* BN, Li migration by the interstitial mechanism, zinc-blende, charge +1: CCSD(T) embedded in RPA+ (remark: this method missed its lab check) migration barrier in all three dimensions 1.84 eV